Computed values

With rev-vdW-DF2//r2SCAN+rVV10, we obtain for the reaction O-[C3H9Si]* + MoOCl4 → O-MoCl4(O[C3H9Si])* at a full inhibitor layer of (dimethylamino)trimethylsilane (bound by SiMe3(NMe2) + H* → SiC3H9* + C2H7N; 2.8 per nm²) on amorphous SiO<sub>2</sub> with 4.1 OH/nm² (surface cell area 1.45 nm²) (remark: not checked against measurements; one patch of a glass that a learned potential made; the slab has a lower form) a transition-state energy (relative to the separated reactants) of 1.58 eV, an activation barrier (from the adsorbed state) of 2.03 eV and a reaction energy (from the separated reactants to the adsorbed products) of 0.13 eV.